[r²SCAN] Ru₂MnGa in #123: width of hyperbolic range = 0.19 eV, mean interband ε2 from 800 to 2500 nm = 42
[r²SCAN] La₂Ni₂Ag₃ in #12: unscreened plasma energy of free electrons = 3.29 eV, least unscreened plasma energy over polarisations = 2.57 eV, lowest plasmon = 10.51 eV, plasmonic quality −ε1/ε2 at 633 nm = 0.06, sunlight absorbed by an opaque piece = 42 %, daylight through a 10 nm film = 22 %
[r²SCAN] Ag₂Au₃Ga in #15: resistivity times mean free path along worst axis = 12.7 ×10⁻¹⁶ Ω m²
[r²SCAN] NaBiS2 in R-3m: energy above hull = 0.0 meV/atom, cohesive energy = 3.20 eV/atom, density = 5.14 g/cm³, formation energy with spin-orbit coupling = -0.787 eV/atom
[r²SCAN] Sc₂FeSn₂ in #12: theoretical band gap with spin-orbit coupling = 0.00 eV
[r²SCAN] NaBaRhH₆ in #216: mean electron effective mass = 0.68 electron masses
[r²SCAN] VPd5 in Amm2: states at the Fermi level = 0.89 per eV per atom
[r²SCAN+rVV10] Ba₆RhAs₂Br₃ in #12: hole mass (along b) = 6.8 m_e, hole mass (at 2° from a) = 6.9 m_e, hole mass (at 2° from the normal to the ab plane) = 15 m_e
[r²SCAN] Ca₂RhZn in #38: nearest neighbours (Rh–Zn) = 2.47 Å, nearest neighbours (Ca–Rh) = 3.02 Å, nearest neighbours (Ca–Zn) = 3.03 Å
[r²SCAN + spin-orbit coupling] CaZnAsBr in #166: r2SCAN gap with the coupling = 1.18 eV
[r²SCAN+rVV10] PbHoInBr₆ in #163: volume = 36.3 Å³ per atom
[r²SCAN+rVV10 shifted to the HSE06 gap] C₁₈H₁₆ClN₂OP in #2: onset of direct absorption at 1 per μm = 3.72 eV, theoretical onset above band gap = 0.01 eV, onset of direct absorption at 10 per μm = 4.10 eV, direct absorption at 589 nm = 0.00 per μm, efficiency of an ideal solar cell 0.5 μm thick by direct absorption = 0.5 %